Computed values

crystal  space group  system  method  remark  result
ScIrTe  F-43m  (110) face  r2SCAN meta-GGA  on (110), C next to Ir, H to Ir and Sc  r2SCAN dissociative adsorption energy of CH4 (adjacent fragments) -0.36 eV
Hg6SiAs2S2F6  P3m1  -  r²SCAN+rVV10  -  theoretical bandgap 2.18 eV
ordered TiTa0.5Nb0.5C2  I-4m2  -  r2SCAN meta-GGA  -  compression modulus 297 GPa
AgHgCd2InTeS4  C2221  -  r²SCAN+rVV10  -  atomic volume 26.5 Å3/atom
Pb4Pt3Sn5O24  P2  -  the study of doping limits (r²SCAN, against HSE06's band edges)  -  EF − EV at the p-type doping limit -0.25 eV; n-type doping limit below the CBM -1.18 eV
Ca10(O2)(PO4)6  P-3  -  HSE06 hybrid DFT  -  net magnetization 0.00 μB/atom
LuBiAsCl3  P-3  -  r²SCAN+rVV10  -  atomic volume 30.5 Å3/atom
orthorhombic potassium thiocyanate  -  (102) face  r2SCAN meta-GGA  -  surface formation energy 0.17 J m-2
B20 CoSi  P213  (210) surface, no spin  r2SCAN meta-GGA  -  surface formation energy 2.29 J m-2
Sr2La2Mg2TaSbO12  R3  -  r²SCAN+U, scaled to measurement  -  r2SCAN+U-derived photon energy of Mn(II) emission 1.69 eV
Cs2Li2SiO4  P-1  -  r2SCAN meta-GGA  -  modulus of elasticity in shear 22 GPa; Young's modulus of elasticity 57 GPa
Ca7Mg2Sb2Te6  P-3m1  -  HSE06 hybrid DFT  -  theoretical bandgap 1.74 eV